Computed values

At the r²SCAN level, orthorhombic InAl₄AsSb₄ in Imm2 shows a mean electron mass of 0.19 m_e.

At the GGA-PBEsol level, a lithium dopant on a germanium site (Li_Ge) in cubic Fe₂CoGe in F4̄3m (1 of 8 replaced) shows a lattice constant a of 5.609 Å, a mean distance from the doped site to its 8 nearest neighbours of 2.432 Å and a change in volume per atom of -0.968 %.